Q: What does HSE06 ΔSCF on r²SCAN geometries give for an O atom (neighbours Ga at 1.87 Å (which has 4 O), Ga at 1.87 Å (4 O), In at 2.11 Å (5 O); 2.53 Å from the defect) at an O vacancy holding one H (charge +1; as H on metal; the missing O was bonded to 3 In and 1 Ga; nearest metals In at 2.1 Å, In at 2.2 Å, Ga at 2.3 Å, In at 2.3 Å and Ga at 3.3 Å) in InGaZnO₄ (amorphous) (remark: not checked against measurements; a learned potential made the glass; without the cell's charged background, about 0.2 eV higher per unit of positive charge)?
A: The core-level O 1s binding-energy shift (relative to its element's mean in the defect-free film) is 0.96 eV.